| compound | symmetry | theory | density ρ [g/cc] | E_hull (compound itself excluded from the hull) [meV atom⁻¹] |
|---|---|---|---|---|
| monoclinic cobalt iron gallium oxide Co3Fe6Ga3O16 | No. 6 | r2SCAN+U | 5.46 | 28 |
| Bi2HfTeO7 | P1 | r2SCAN+D3 | 8.41 | 121 |